| compound | system | functional | dipole moment [D] | mean static electronic polarizability [Å³] |
|---|---|---|---|---|
| gaseous C3F8 | name: octafluoropropane | ωB97M-V without VV10//ωB97X-D3(BJ) | 0.13 | 6.82 |